DFT results

NaBiSeTe (R3m) | DFT (PBEsol) | mean electron mass: 0.14 m_e
ZnHgSSe (Cc) | Stillinger-Weber (force field) | volume: 23.9 Å³/atom
Hf<sub>2</sub>TiSe<sub>3</sub>Te<sub>3</sub> (P3m1), pressurized to 1 GPa | r2SCAN+D3(BJ) | lattice constant a: 3.764 Å | lattice constant c: 19.10 Å | density: 7.262 g/cm³ | mean distance to the nearest neighbour: 2.714 Å | shortest distance from Hf to its first shell of neighbours: 2.643 Å | longest distance from Hf to its first shell of neighbours: 2.863 Å
SnGe<sub>2</sub>C (R3m) | HSE03 | volume: 19.3 Å³/atom
GaAlAs<sub>2</sub> (P3m1), +0.5% equibiaxial strain in (0001) | GFN1-xTB (tight binding) | energy relative to the unstrained cell: 0.477 meV/atom | mean in-plane stress, positive in tension: 0.660 GPa
MgAg<sub>2</sub>Zn (P4/mmm) | TM (remark: doubtful) | mean Fermi velocity: 12.55 10⁵ m/s
Cd3Mg2STe4 (Imm2) | DFT (PBEsol) | calculated band gap: 1.12 eV
Ba<sub>2</sub>Ga<sub>3</sub>Si (P6/mmm), -3% equibiaxial strain in (11-20) | r2SCAN meta-GGA | calculated band gap: 0.00 eV